When (Al, Cl)-codoped TiO2 in the α-PbO2 structure (1 Al_Ti + 1 Cl_O in 16 f.u.) (relaxed to zero stress, lowest-energy configuration sampled) is calculated with GGA-PBEsol (remark: the same calculation in r2SCAN+rVV10 missed its lab check; the rutile cell can't hold a distortion that may lower it; these methods wrongly put other TiO2 phases below rutile; the α-PbO2-type cell's phonons weren't tested), the E − E_rutile is 2.6 meV per formula unit. When brookite TiO2 with 6 Hf for Ti in 8 formula units (one quasi-random cell, stress-free) is calculated with DFT-LDA (remark: the same calculation in r2SCAN+rVV10 missed its lab check; these methods wrongly put other TiO2 phases below rutile; the brookite cell's phonons weren't tested), the E − E_rutile is -15.3 meV per formula unit. When anatase TiO2 with 1 Sb for Ti and 1 N for O in 8 formula units (lowest arrangement found, stress-free) is calculated with HSE06 on r2SCAN+rVV10 geometries (remark: the same calculation in r2SCAN+rVV10 missed its lab check; these methods wrongly put other TiO2 phases below rutile), the E − E_rutile is -49.0 meV per formula unit. We ran r2SCAN+rVV10 on Ba-doped anatase TiO2 with 1 Ba substituting for Ti and 1 oxygen vacancy per 16 formula units (relaxed to zero stress, lowest-energy configuration sampled) (remark: this method missed its lab check; the rutile cell is partly reconstructed; the rutile cell can't hold a distortion that may lower it; the anatase cell is partly reconstructed; these methods wrongly put other TiO2 phases below rutile) and found that its E − E_rutile is -1.8 meV per formula unit. When anatase TiO2 co-doped with 1 Be substituting for Ti and 2 interstitial H per 16 formula units (relaxed to zero stress, lowest-energy configuration sampled) is calculated with DFT-LDA (remark: the same calculation in r2SCAN+rVV10 missed its lab check; the rutile cell is partly reconstructed; the rutile cell can't hold a distortion that may lower it; these methods wrongly put other TiO2 phases below rutile), the E − E_rutile is 2.2 meV per formula unit. When anatase TiO2 with 4 Ga for Ti and 4 Ta for Ti in 8 formula units (lowest arrangement found, stress-free) is calculated with GGA-PBEsol (remark: the same calculation in r2SCAN+rVV10 missed its lab check; these methods wrongly put other TiO2 phases below rutile), the E − E_rutile is -8.7 meV per formula unit. When TiO2 (anatase, 8 f.u.) with Ti partially replaced by 1 Sc and 1 V (relaxed to zero stress, lowest-energy configuration sampled) is calculated with HSE06 on r2SCAN+rVV10 geometries (remark: the same calculation in r2SCAN+rVV10 missed its lab check; these methods wrongly put other TiO2 phases below rutile), the E − E_rutile is -54.2 meV per formula unit. We ran HSE06 on r2SCAN+rVV10 geometries on oxygen-deficient brookite TiO2 with 1 O vacancy and 2 Ti-site Gd per 8 f.u. (relaxed to zero stress, lowest-energy configuration sampled) (remark: the same calculation in r2SCAN+rVV10 missed its lab check; the brookite cell is partly reconstructed; these methods wrongly put other TiO2 phases below rutile; the brookite cell's phonons weren't tested) and found that its E − E_rutile is -151.8 meV per formula unit.